formula	space group	system	theory	result
HfSnPt2Se8	P2/m	-0.75% biaxial strain in the (001) plane	rev-vdW-DF2	energy relative to the unstrained cell 1.118 meV/atom; mean in-plane stress, positive in tension -0.973 GPa
monoclinic Ca$_{4}$SbBr$_{5}$	C2/m, #12	[010] axis strained uniaxially by +1.5%	hybrid DFT (HSE06)	electron effective mass 0.48 m_e
rhombohedral MgMn$_{2}$SnO$_{6}$	R3, #146	-	MACE-MPA-0 (machine-learned potential)	lowest optical phonon at the zone centre (negative if imaginary) 147.4 cm⁻¹
monoclinic AuCl$_{3}$ (gold trichloride)	P2$_{1}$/c, #14	-	HSE06+D3(BJ)	onset of strong absorption (10 per μm) 2.817 eV; reflectance at 589 nm 16.78 %; refractive index at 589 nm 2.388; extinction coefficient at 589 nm 0.000; refractive index at 193 nm 0.911; extinction coefficient at 193 nm 0.225
tetragonal MoNi$_{2}$Ag	P4/mmm, #123	-	DFT (r2SCAN)	density of states within about 0.2 eV of the Fermi level 0.667 states/eV per atom; mean Fermi velocity 4.422 10⁵ m/s
hexagonal CaAs	P$\bar{6}$2m, #189	-	hybrid DFT (HSE06)	theoretical smallest direct gap 1.593 eV
TlNbOBr4	C2	-0.8% biaxial strain in the (010) plane	rev-vdW-DF2	hole mass (harmonic mean over directions) 0.574 m_e; energy relative to the unstrained cell 0.536 meV/atom; mean in-plane stress, positive in tension -0.317 GPa
monoclinic ordered Al$_{1.5}$Ga$_{0.5}$Se$_{3}$	Cm, #8	-1.5% equibiaxial strain in (001)	DFT-PBEsol	volume 26.7 Å³/atom
hexagonal ZrPtSi	P6$_{3}$mc, #186	-	DFT (r2SCAN)	density 10.12 g/cm³; mean distance to the nearest neighbour 2.584 Å; lattice constant a 4.219 Å; lattice constant c 6.694 Å; mean distance from the Pt site to its 7 nearest neighbours 2.633 Å
trigonal ZrNbC$_{2}$	P$\bar{3}$m1, #164	-	DFT (r2SCAN)	density 7.135 g/cm³; mean distance to the nearest neighbour 2.285 Å; lattice constant a 3.248 Å; lattice constant c 15.90 Å; mean distance from the Nb site to its 6 nearest neighbours 2.264 Å
tetragonal Rb$_{2}$TeO$_{2}$F$_{4}$	I4/m, #87	-	DFT (r2SCAN)	lattice constant a 5.910 Å; lattice constant c 9.748 Å; density 3.966 g/cm³; mean distance to the nearest neighbour 2.130 Å
tetragonal NpNi$_{2}$Ge$_{2}$	P4/mmm, #123	-	DFT-PBEsol	lattice constant a 3.971 Å; lattice constant c 9.709 Å; density 10.84 g/cm³; mean distance to the nearest neighbour 2.469 Å; shortest distance from Ni to its first shell of neighbours 2.318 Å; longest distance from Ni to its first shell of neighbours 2.332 Å
tetragonal TiIr	P4/mmm, #123	[110] axis strained uniaxially by +0.8%	DFT (LDA)	density of states within about 0.2 eV of the Fermi level 1.019 states/eV per atom; mean Fermi velocity 4.174 10⁵ m/s; energy relative to the unstrained cell 0.668 meV/atom; uniaxial stress, positive in tension 1.629 GPa
monoclinic SrIn$_{4}$As$_{2}$	C2/m, #12	-	DFT (r2SCAN)	theoretical band gap 0.00 eV
monoclinic MnFe$_{4}$	C2/m, #12	+3.6% (001) biaxial strain, out-of-plane dimension fixed	DFT-PBEsol	mean distance to the nearest neighbour 2.410 Å; shortest distance from Fe to its first shell of neighbours 2.410 Å; longest distance from Fe to its first shell of neighbours 2.531 Å
rhombohedral Hf$_{3}$Se$_{5}$Te	R3, #146	-	r2SCAN+D3(BJ)	lattice constant a 6.549 Å; lattice constant c 19.08 Å; density 7.436 g/cm³; mean distance to the nearest neighbour 2.683 Å
tetragonal Zn$_{2}$N	P4$_{2}$/mnm, #136	-	DFT-PBEsol	reflectance at 589 nm 24.44 %; refractive index at 193 nm 1.779
tetragonal Sc$_{5}$Pt$_{4}$Li	P4/mmm, #123	-	vdW-DF2	density of states within about 0.2 eV of the Fermi level 0.756 states/eV per atom
hexagonal MgAuP	P6$_{3}$/mmc, #194	-	BLYP	theoretical band gap 0.00 eV
tetragonal CaScTl$_{6}$	P4/mmm, #123	-	DFT (r2SCAN)	density of states within about 0.2 eV of the Fermi level 0.638 states/eV per atom
β-BaHfP$_{2}$O$_{8}$	-	-	LMBJ	theoretical band gap 6.51 eV
tetragonal Ca$_{3}$BeN$_{2}$O	P4/mmm, #123	-	TM	formation energy -1.57 eV/atom
tetragonal Pt$_{5}$InGe	P4/mmm, #123	-	PET-OMAD-S (machine-learned potential)	formation energy -0.40 eV/atom
trigonal Hg$_{3}$Zn$_{3}$Se$_{4}$Te$_{2}$	P3m1, #156	[0001] axis strained uniaxially by -3%	HSEsol	theoretical band gap 0.51 eV